DFT results

* (0 1 1) Sr<sub>2</sub>Ag<sub>5</sub>Sn<sub>3</sub> surface (Ibam): r2SCAN surface energy γ 0.7 J/m²
* Hf<sub>3</sub>Zr<sub>3</sub>Si<sub>3</sub>P<sub>2</sub>Se (Cmcm): r2SCAN shear elastic modulus 68 GPa, E-modulus 171 GPa
* LiCaPtIn (F-43m): r2SCAN computed band gap E<sub>g</sub> 0.0 eV
* NiCoSn<sub>2</sub>O<sub>6</sub> (R-3), u: Co 4.3: r2SCAN+U with 4.3 eV on Co oxygen evolution overpotential η 1.25 V, ΔG_O* − ΔG_OH* 2.48 eV, free energy of adsorption ΔG<sub>ads</sub> of OH 1.54 eV
* Na<sub>2</sub>Mo<sub>2</sub>S<sub>3</sub> (P-1): r2SCAN density 4.06 g/cm³, ΔE vs. competing phases 53 meV per atom, cohesive energy E<sub>c</sub> 4.19 eV atom⁻¹
* Cu(HSO4)2 (P21/c), (011) surface: r2SCAN+U+rVV10 ionization potential (IP) 8.2 eV
* TiP-type zirconium monoarsenide (P6<sub>3</sub>/mmc): r2SCAN density 6.73 g/cm³, ΔE vs. competing phases -221 meV per atom, cohesive energy E<sub>c</sub> 5.60 eV atom⁻¹, electronic density of states at the Fermi level N(E<sub>F</sub>) 0.34 per eV per atom
* Pd8AuZn2 (C2/m): r2SCAN formation energy per atom -0.3 eV atom⁻¹
* La<sub>3</sub>RuSbSiO<sub>2</sub>Br (P4/nmm): r2SCAN+rVV10 density 6.68 g/cm³, ΔE vs. competing phases 14 meV per atom, cohesive energy E<sub>c</sub> 6.16 eV atom⁻¹, electronic density of states at the Fermi level N(E<sub>F</sub>) 0.23 per eV per atom
* (2 1 1) GdYFe<sub>2</sub>O<sub>6</sub> surface (Pmc2<sub>1</sub>): r2SCAN surface energy γ 1.3 J/m²
* Y<sub>3</sub>As<sub>5</sub>O<sub>12</sub> (I-43m): HSE06 computed min. direct gap 4.77 eV, bandgap calculated with spin–orbit coupling (SOC) 4.60 eV, density 4.77 g/cm³, ΔE vs. competing phases 52 meV per atom
* ZnSiN<sub>2</sub> (zinc silicon nitride) (Pmc2<sub>1</sub>): HSE06 volume 10 Å^3/atom